Compound	Space group	Method	Volume [Å3/atom]
Ta$_{2}$VC$_{3}$	#71	DFT-PBEsol	10
SrCu2Sb2	P4/nmm	DFT-PBE	23
Ba2TiVO6	P4/mmm	PET-OMat-S (machine-learned potential)	13
ordered LiTa$_{0.5}$Nb$_{0.5}$O$_{3}$	#146	DFT-PBE	11